Q: What does PET-MAD-S 1.6 (machine-learned potential) give for a free-standing 2D crystal of Ga1 In5 Se2 Te4 (ε_biax = +1% in plane)?
A: The E_strained − E_unstrained is 1.418 meV/atom and the mean normal membrane stress (tension positive) is 0.590 N/m.

Q: What does SevenNet-0 (machine-learned potential) give for Hg1 Pd5 (space group P3m1) (+1% equibiaxial strain in (11-20), other strain components zero)?
A: The E_strained − E_unstrained is 3.039 meV/atom and the average in-plane normal stress (+ tensile, − compressive) is 2.862 GPa.

Q: What does PET-OMAD-S (machine-learned potential) give for Co7 Ge6 Zr4 (space group Im-3m) ([110] axis strained uniaxially by +0.5%)?
A: The E_strained − E_unstrained is 0.294 meV/atom and the applied uniaxial stress (σ > 0 for tension) is 1.353 GPa.

Q: What does PBE give for Al2 Ga3 Sb5 (space group R3m) (+3% biaxial strain parallel to (0001))?
A: The E_strained − E_unstrained is 16.32 meV/atom and the average in-plane normal stress (+ tensile, − compressive) is 2.810 GPa.

Task: estimate the MACE-MPA-0 (machine-learned potential) result for SnGe2O6 (space group C2) (+2% biaxial strain in the (010) plane).
Answer: E_strained − E_unstrained 2.524 meV/atom and average in-plane normal stress (+ tensile, − compressive) 1.255 GPa

Task: estimate the PBE result for C2 K2 Pd1 (space group P-3m1) (ε = +2.4% along [0001], all other strain components zero).
Answer: E_strained − E_unstrained 8.905 meV/atom and applied uniaxial stress (σ > 0 for tension) 5.127 GPa

Q: What does MACE-MPA-0 (machine-learned potential) give for D022 NbAl3 (space group I4/mmm) (+2.25% biaxial strain in the (001) plane)?
A: The E_strained − E_unstrained is 17.74 meV/atom and the average in-plane normal stress (+ tensile, − compressive) is 7.784 GPa.

Q: What does SevenNet-0 (machine-learned potential) give for Cd2 S3 Se2 Zn3 (space group R3m) (+0.8% biaxial strain parallel to (0001))?
A: The E_strained − E_unstrained is 0.963 meV/atom and the average in-plane normal stress (+ tensile, − compressive) is 0.802 GPa.

Task: estimate the PBE+D3(BJ) result for 2H-WSe2 (space group P63/mmc) (+1% uniaxial strain along [11-20]).
Answer: E_strained − E_unstrained 1.119 meV/atom and applied uniaxial stress (σ > 0 for tension) 1.842 GPa

Task: estimate the Stillinger-Weber (force field) result for Hg1 S2 Zn1 (space group P3m1) ([1-100]–[11-20] shear strain: +4.5%).
Answer: E_strained − E_unstrained 4.334 meV/atom and shear stress 1.343 GPa

Q: What does GFN1-xTB (tight binding) give for karrooite (MgTi2O5) (+2% equibiaxial strain in (001), other strain components zero)?
A: The E_strained − E_unstrained is 7.463 meV/atom and the average in-plane normal stress (+ tensile, − compressive) is 5.716 GPa.

Task: estimate the PET-OMat-S (machine-learned potential) result for Mg3 S5 Zn2 (space group Immm) ([010] axis strained uniaxially by -1%).
Answer: E_strained − E_unstrained 0.558 meV/atom and applied uniaxial stress (σ > 0 for tension) -1.092 GPa

Q: What does MACE-MPA-0 (machine-learned potential) give for Ag1 Cu1 Hf4 (space group C2/m) (ε = -3% along [001], all other strain components zero)?
A: The E_strained − E_unstrained is 11.99 meV/atom and the applied uniaxial stress (σ > 0 for tension) is -6.598 GPa.

Q: What does vdW-DF-C09 give for Hg1 S1 Se1 Zn1 (space group P3m1) (+1% equibiaxial strain in (11-20), other strain components zero)?
A: The E_strained − E_unstrained is 2.113 meV/atom and the average in-plane normal stress (+ tensile, − compressive) is 1.370 GPa.

Q: What does SevenNet-l3i5 (machine-learned potential) give for Al1 Ga1 In2 O6 (space group P-6m2) ([0001] axis strained uniaxially by +2.4%)?
A: The E_strained − E_unstrained is 4.086 meV/atom and the applied uniaxial stress (σ > 0 for tension) is 4.747 GPa.

Task: estimate the PET-OMat-S (machine-learned potential) result for As1 Fe1 Na1 (space group P4/nmm) ([001] axis strained uniaxially by +2%).
Answer: E_strained − E_unstrained 0.683 meV/atom and applied uniaxial stress (σ > 0 for tension) 0.600 GPa

Task: estimate the PBEsol result for Si1 Ti1 (space group Fm-3m) (-0.5% biaxial strain parallel to (001)) (remark: doubtful: it includes the strain energy of another functional's geometry).
Answer: E_strained − E_unstrained -2.641 meV/atom

Q: What does MACE-MPA-0 (machine-learned potential) give for As1 Ga2 N1 (space group P3m1) (ε = +2% along [11-20], all other strain components zero)?
A: The E_strained − E_unstrained is 2.056 meV/atom and the applied uniaxial stress (σ > 0 for tension) is 1.921 GPa.

Q: What does MACE-MPA-0 (machine-learned potential) give for Hf2 O8 V1 W1 (space group C2/m) (-3% equibiaxial strain in (001), other strain components zero)?
A: The E_strained − E_unstrained is 31.36 meV/atom and the average in-plane normal stress (+ tensile, − compressive) is -14.00 GPa.

Task: estimate the MACE-MPA-0 (machine-learned potential) result for rutile SnO2 (space group P42/mnm) (+2% biaxial strain parallel to (001)).
Answer: E_strained − E_unstrained 7.910 meV/atom and average in-plane normal stress (+ tensile, − compressive) 4.914 GPa

Task: estimate the LDA result for Al1 Ga1 P2 (space group R3m) (-2.4% biaxial strain parallel to (0001)).
Answer: E_strained − E_unstrained 15.05 meV/atom and average in-plane normal stress (+ tensile, − compressive) -5.227 GPa

Task: estimate the PBEsol result for a free-standing 2D crystal of Bi1 S3 Sb1 (ε_biax = +1.6% in plane).
Answer: E_strained − E_unstrained 3.885 meV/atom and mean normal membrane stress (tension positive) 1.493 N/m

Task: estimate the rigid-ion Morse (force field) result for Ca1 O6 Sr1 Zr2 (space group I-42m) ([001] axis strained uniaxially by +2%).
Answer: E_strained − E_unstrained 6.543 meV/atom and applied uniaxial stress (σ > 0 for tension) 7.385 GPa

Q: What does PBEsol give for Co3 Fe1 (space group C2/m) (+2.4% equibiaxial strain in (001), other strain components zero) (remark: doubtful)?
A: The E_strained − E_unstrained is 17.54 meV/atom.

Task: estimate the PET-MAD-S 1.6 (machine-learned potential) result for Rh3 Ru7 (space group P3m1) (+3% equibiaxial strain in (10-10), other strain components zero).
Answer: E_strained − E_unstrained 44.74 meV/atom and average in-plane normal stress (+ tensile, − compressive) 16.66 GPa

Task: estimate the r2SCAN result for anatase TiO2 (+2% biaxial strain parallel to (001)).
Answer: E_strained − E_unstrained 8.597 meV/atom and average in-plane normal stress (+ tensile, − compressive) 6.088 GPa

Task: estimate the PBE+D3(BJ) result for B1 NaH (ε = +2.4% along [001], all other strain components zero).
Answer: E_strained − E_unstrained 1.145 meV/atom and applied uniaxial stress (σ > 0 for tension) 1.168 GPa

Task: estimate the PET-OMat-S (machine-learned potential) result for Re1 V4 W3 Zr4 (space group C2/m) ([100] axis strained uniaxially by +1%).
Answer: E_strained − E_unstrained 0.566 meV/atom and applied uniaxial stress (σ > 0 for tension) 1.048 GPa

Q: What does PBE give for Ba2 O6 Sn1 Ti1 (space group P4/mmm) (-3% biaxial strain parallel to (001))?
A: The E_strained − E_unstrained is 25.73 meV/atom and the average in-plane normal stress (+ tensile, − compressive) is -10.40 GPa.

Q: What does PBE give for Ge1 O8 Si3 (space group C2) (+4.5% biaxial strain parallel to (001))?
A: The E_strained − E_unstrained is 9.252 meV/atom and the average in-plane normal stress (+ tensile, − compressive) is 2.248 GPa.

Q: What does PET-MAD-S 1.6 (machine-learned potential) give for C6 Mo3 Ta2 Zr1 (space group P2/m) (+0.8% biaxial strain parallel to (001))?
A: The E_strained − E_unstrained is 1.532 meV/atom and the average in-plane normal stress (+ tensile, − compressive) is 2.890 GPa.

Q: What does PBE+D3(BJ) give for ZrSnSSe3 (space group P3m1) (+2% biaxial strain in the (0001) plane, other dimensions held)?
A: The E_strained − E_unstrained is 8.175 meV/atom and the average in-plane normal stress (+ tensile, − compressive) is 2.611 GPa.